DFT results

When CrV3C2N2 (P-6m2) is calculated with HSE06, the magnetic moment is 0.47 μB/atom.
We ran SCAN on MnO4S (Cmcm) (-1.2% biaxial strain in the (001) plane) and found that its magnetic moment is 0.83 μB/atom.
We ran r2SCAN on Ag2Ni2O6Te (C2/m) and found that its magnetic moment is 0.36 μB/atom.
When the Co-Ni-Pt compound Co5Ni3Pt2 (Amm2) (+6.75% shear strain between [010] and [001]) is calculated with r2SCAN+rVV10, the magnetic moment is 1.27 μB/atom.